PET-MAD-S 1.6 (machine-learned potential) gives AuZnPd2In2 [Cm] a volume of 17.2 Å³/atom.
PET-OMAD-S (machine-learned potential) gives a substitutional Au impurity at the Ag site in AgCu$_2$PS$_4$ [No. 31] (substituted fraction x = 1/4) a substitution energy of 0.56 eV.
LAK predicts that PbSn$_4$Se$_5$ [No. 12] (remark: doubtful: it includes the strain energy of another functional's geometry) has a formation energy of -0.37 eV/atom.
PET-OMat-S (machine-learned potential) gives a neutral native Sb interstitial in HfMoSb$_4$ [No. 8] (relative to the pure elements, supercell of 48 atoms) a formation energy of 3.50 eV.
r²SCAN gives a substitutional Sb impurity at the Hg site (site 1 of 2) in Hg$_2$ZnTe$_3$ [No. 156] (substituted fraction x = 1/8) a lattice constant a of 4.526 Å, a lattice constant c of 11.48 Å, a mean distance from the doped site to its 4 nearest neighbours of 3.019 Å and a change in volume per atom of 2.521 %.
WC predicts that a (110) slab of VW$_3$ [No. 225] (4.4 Å thick layer) has a work function of 4.76 eV.
GGA-PBEsol gives a (110) slab of NbW$_3$Mo$_2$ [No. 74] (4.0 Å thick layer) a density of states within about 0.2 eV of the Fermi level of 0.950 states/eV per atom.
GGA-PBEsol gives a (11-20) slab of BaCa$_2$Mg$_2$In$_2$ [No. 166] (7.6 Å thick layer) a density of states within about 0.2 eV of the Fermi level of 1.011 states/eV per atom.
LDA predicts that a substitutional Cl impurity at the S site (site 3 of 3) in TiSn$_3$S$_7$Se [No. 160] (substituted fraction x = 1/14) has a substitution energy of -0.99 eV.
PET-OMat-S (machine-learned potential) gives Y$_8$C$_4$Bi [No. 12] a volume of 22.2 Å³/atom.
HSE gives a (100) slab of SrAs [No. 71] (9.1 Å thick layer) a calculated band gap of 0.65 eV.
optB88-vdW gives the neutral Ag vacancy in Ba$_2$AgAuAs$_2$ [No. 187] (24 atoms/cell) a density of states within about 0.4 eV of the Fermi level of 0.221 states/eV per atom.
r2SCAN+SOC predicts that a (11-20) slab of TiSe [No. 187] (6.7 Å thick layer) has an electron affinity of 3.84 eV.
HSE gives the (110) surface of YbPtSb [F-43m] (6.9 Å film) a density of states within about 0.2 eV of the Fermi level of 0.694 states/eV per atom.
GGA-PBEsol predicts that MgCu$_2$SiS$_2$TeSe [No. 8] has a formation energy of -0.53 eV/atom.
GGA-PBEsol gives a substitutional Ta impurity at the Zr site (site 2 of 3) in ordered Zr$_{0.75}$Ti$_{0.25}$Sb$_{0.5}$As$_{0.5}$ [No. 156] (substituted fraction x = 1/12) a substitution energy of 1.86 eV.
BEEF-vdW predicts that neutral vanadium on the Zn site (next to 2 Cu, 2 V and 8 Zn) in VCuZn$_6$ [No. 123] (relative to the pure elements, supercell of 32 atoms) (remark: doubtful: it includes the strain energy of another functional's geometry) has a formation energy of 0.29 eV.
r²SCAN predicts that a substitutional Sc impurity at the Ca site in rock salt CaO [No. 225] (substituted fraction x = 1/16) has a lattice constant a of 4.767 Å, a mean distance from the doped site to its 6 nearest neighbours of 2.241 Å and a change in volume per atom of -1.715 %.
r²SCAN gives the neutral W vacancy in a sheet of TaWS$_3$Se (36 atoms/cell) a density of states within about 0.4 eV of the Fermi level of 0.433 states/eV per atom.
SG4 predicts that a (10-10) slab of Y$_3$NiSn$_5$ [No. 189] (19.9 Å thick layer) (remark: doubtful: it includes the strain energy of another functional's geometry) has a surface energy of 0.73 J/m2.
HSE predicts that the neutral Fe vacancy (4-fold site) in MgFe$_6$P$_4$ [No. 187] (33 atoms/cell) (remark: doubtful: the average over energy may be far from the value at the Fermi level itself, and can even change the other way) has a density of states within about 0.4 eV of the Fermi level of 0.353 states/eV per atom.
r²SCAN gives the neutral N vacancy (4-fold site) in YWN$_3$ [No. 63] (relative to the pure elements, supercell of 30 atoms) a formation energy of 3.40 eV.
HSE06+D3(BJ) gives a 2D sheet of Hf1 S2 Se2 Ta1 [C2/m] (1L) a density of states within about 0.2 eV of the Fermi level of 0.331 states/eV per atom.
GGA-PBEsol predicts that a (100) slab of TiNbMoCo [No. 44] (8.0 Å thick layer) has a mean distance to the nearest neighbour of 2.501 Å, a distance between the film's outermost nuclei of 6.299 Å and a shortest distance between two atoms of 2.390 Å.